Computed values

- monoclinic Fe₂Ir (C2/m, #12), (001)-oriented surface, 11.7 Å thick film: r2SCAN+rVV10 net magnetic moment μ 2.30 μB per atom
- CeRuAsO (P4/nmm): OFR2 net magnetic moment μ 0.17 μB per atom
- tetragonal Mn₄FeNi₅ (P4/mmm, #123), (110)-oriented surface, 7.7 Å thick film: r²SCAN net magnetic moment μ 2.27 μB per atom
- monoclinic CoNi₂ (C2/c, #15), (110)-oriented surface, 10.6 Å thick film: r2SCAN+rVV10 net magnetic moment μ 1.15 μB per atom
- monoclinic iron difluoride (FeF₂) (C2/m, #12), (110)-oriented surface, 6.5 Å thick film: GGA-PBEsol (remark: not the ground state) net magnetic moment μ 1.33 μB per atom
- tetragonal Sr₂MnO₃F (P4/nmm, #129), (100)-oriented surface, 7.6 Å thick film: HSE12s (remark: not the ground state) net magnetic moment μ 0.57 μB per atom
- YMoO3 (Pnma): r²SCAN (remark: not the ground state) net magnetic moment μ 0.60 μB per atom
- tetragonal BaMnPF (P4/nmm, #129), (100)-oriented surface, 5.9 Å thick film: r²SCAN net magnetic moment μ 0.78 μB per atom
- monoclinic Ni₅Co₃Cu₃ (Cm, #8): GGA-PBEsol net magnetic moment μ 0.70 μB per atom
- rhombohedral NiGaSi₂O₆ (R3, #146): HSE net magnetic moment μ 0.10 μB per atom
- Sn2NiF6 (P-3), (10-10) surface, 10.1 Å film: GGA-PBEsol net magnetic moment μ 0.22 μB per atom
- tetragonal Co₂CuAl₃ (P4/mmm, #123), (101)-oriented surface, 5.4 Å thick film: GGA-PBEsol net magnetic moment μ 0.16 μB per atom
- orthorhombic Mn₃P (Cmcm, #63), (001)-oriented surface, 8.6 Å thick film: r²SCAN (remark: not the ground state) net magnetic moment μ 2.65 μB per atom
- monoclinic Cd₂Mn₃O₈ (C2/m, #12), (110)-oriented surface, 10.0 Å thick film: GGA-PBEsol (remark: not the ground state) net magnetic moment μ 0.69 μB per atom
- K2IrBr6 (C2/m), (001) surface, 5.9 Å film: HSE net magnetic moment μ 0.11 μB per atom
- tetragonal ScCrO₄ (I4₁/amd, #141), (110)-oriented surface, 9.5 Å thick film: r²SCAN net magnetic moment μ 0.17 μB per atom